- RuIrCuPt (P4mm, No. 99): RPBE volume 14.3 Å³/atom
- Sr<sub>2</sub>ZrTiO<sub>6</sub> (P4/mmm, No. 123): GGA-PBEsol (remark: doubtful) hole effective mass (harmonic mean over directions) 1.373 m_0
- marcasite iron disulfide (Pnnm, No. 58), uniaxially strained by +1.6% along [001], zero transverse strain: GW (G0W0@PBE) theoretical minimum direct band gap 1.018 eV
- HfTiBN (R3m, No. 160), (0001)-plane biaxial strain: +0.5%: GGA-PBE near-Fermi-level density of states (DOS, window half-width ≈ 0.2 eV) 0.224 states/eV per atom, average v<sub>F</sub> 4.154 10⁵ m/s, strain energy per atom 0.760 meV per atom, mean in-plane stress σ<sub>∥</sub> (positive = tensile) 2.112 GPa
- ordered Hg<sub>0.5</sub>Zn<sub>0.5</sub>Se (P3m1, No. 156): r2SCAN meta-GGA (remark: doubtful: so small a gap may close between the k-points) theoretical energy gap 0.04 eV
- ordered Sn<sub>0.375</sub>Si<sub>0.625</sub> (R3m, No. 160): PET-MAD-S 1.6 (machine-learned potential) heat of formation 0.15 eV/atom
- Si4GeC3 (P-43m), +2% biaxial strain in the (001) plane: GGA-PBEsol strain energy per atom 8.362 meV per atom, mean in-plane stress σ<sub>∥</sub> (positive = tensile) 5.543 GPa
- YGaAlN3 (Imm2), on the lattice of ScGaAlN3: r2SCAN+rVV10 theoretical energy gap 2.03 eV